DFT results

Crystal, Space group, Method, Result
RhCu3Al6, P3m1, DFT (r2SCAN), C11 234 GPa; C12 84.3 GPa; C13 50.5 GPa; C33 307 GPa; C44 79.6 GPa; C14 6.3 GPa
Ba₅InSi₂, I4/mcm, DFT (r2SCAN), C11 41.0 GPa; C12 15.4 GPa; C13 14.7 GPa; C33 37.9 GPa; C44 12.9 GPa; C66 18.5 GPa
Tb₃SbO₇, Cmcm, DFT (r2SCAN), C44 108 GPa; C55 100 GPa; C66 88.7 GPa
Ag₂InAl, Pmm2, DFT (r2SCAN), C44 43.7 GPa; C55 33.0 GPa; C66 31.0 GPa
LaMgNi₂P₂, P-3m1, DFT (r2SCAN), C11 235 GPa; C12 76.3 GPa; C13 92.1 GPa; C33 109 GPa; C44 66.9 GPa; C14 29.2 GPa
La₂Au₄ZnSn, P-3m1, DFT (r2SCAN), C11 115 GPa; C12 83.4 GPa; C13 70.9 GPa; C33 104 GPa; C44 23.2 GPa; C14 -2.6 GPa
Dy₃Os, Pnma, DFT (r2SCAN), C11 109 GPa; C12 53.2 GPa; C13 57.8 GPa; C22 106 GPa; C23 42.9 GPa; C33 100 GPa
Ni2P2O7, C2/m, r²SCAN+U, C44 112 GPa; C55 75.4 GPa; C66 38.4 GPa; C15 16.2 GPa; C25 22.9 GPa; C35 15.0 GPa